DFT results

When one CO2 molecule on a freestanding h-BN monolayer with one hydrogen-passivated nanopore (a six-atom hexagon removed, 6 rim atoms, one H per rim atom) (chemisorbed) is calculated with r²SCAN+rVV10 (remark: bonds of the sheet break open; the molecule pulls one of the sheet's atoms from its place; one such state, which may not be the lowest), the longest C-O bond length in the molecule is 1.353 Å, the largest displacement of an atom of the sheet is 2.83 Å and the net spin moment is 0.00 μB.